Q: What does rev-vdW-DF2 give for TaI5/TaSi2(10-12) (Si-terminated, Si precoverage 11.8 nm⁻²) (supercell area of 1.53 nm²) (remark: an adsorbed state may be short-lived)?
A: The shortest bond from adsorbate Ta to surface Si is 2.60 Å, the shortest bond from adsorbate I to surface Si is 2.57 Å and the longest Ta-I bond length within the adsorbate is 3.09 Å.